Calculated properties

RPBE//rev-vdW-DF2 gives RuF adsorbed on Ru(0001) with an O precoverage of 3.9 nm⁻² (1.02 nm² cell) (remark: the same calculation in rev-vdW-DF2 missed its lab check on clean surfaces) an E_f [reference phases: Ru(s), HF(g), H2(g)] of 0.96 eV and a ΔΔE_ads vs. clean surface (positive = weaker binding) of 0.69 eV.

HISS predicts that oxygen interstitial close to the amorphous Al2O3/amorphous InGaZnO4 interface (5.3 Å into the amorphous InGaZnO4 from interface 2, bonded to 1 Ga + 1 O + 1 Zn at charge +2, bonded to 1 Ga + 2 In at charge -2, Fermi level at the VBM of amorphous InGaZnO4, against O2 molecules) (remark: one site in one model; not converged with the cell's size; its depth differs with its charge; not checked against measurements) has an E_form(q = -2) of 5.89 eV.

optB88-vdW//rev-vdW-DF2 predicts that NH2(ads) on Mo(110) (remark: the same calculation in rev-vdW-DF2 missed its lab check) has a formation energy with NH3(g) and H2(g) as reference states of -1.27 eV.

RPBE//rev-vdW-DF2 gives SiBr3(ads) on W(110) (remark: the same calculation in rev-vdW-DF2 missed its lab check; some starts fell apart, so it may be short-lived) an E_form (ref. HBr(g), SiH4(g), H2(g)) of -3.31 eV.